Simulation summary

rev-vdW-DF2 predicts that RuHF₄(ads) → RuF₄(ads) + H(ads) on the Ru(0001) surface (remark: further bonds break past the saddle) has a ruthenium-hydrogen distance in the activated complex (bond being broken) of 2.23 angstrom, an imaginary frequency of the transition state (magnitude, rigid slab) of 525 cm-1, a net atomic Bader charges summed over the adsorbate in the transition state of -1.28 e and a ΔZPE‡ (forward) of -0.08 eV.